Computed values

| compound | case | functional | remark | broken backbonds per supercell |
|---|---|---|---|---|
| initially bare Si(100), with buckled dimers (p(2×2)), after adsorbing 3.4 S per nm² | 1.18 nm² cell | r²SCAN+rVV10 | a rebuilt layer, which a real surface needn't reach | 2 |
| Mo(211) surface carrying 6.2 adsorbed sulfur atoms per nm², with no termination before adsorption | surface unit cell of 0.97 nm² | r²SCAN+rVV10 | r2SCAN+rVV10's magnetism here may be an artefact | 0 |